First-principles data

When a Mg–W defect pair (Mg(Hf)–W(Hf)) in monoclinic hafnia (charge +1, spin 1/2, about C1 symmetry, nucleus: Hf with 7 O at 2.04 to 2.24 Å, 2.24 Å from the atom with the most spin) is calculated with DD-PBE0 on HSE06 geometries (remark: this charge is never the stable one), the net spin on the atom (in its Voronoi cell) is -0.011 electrons.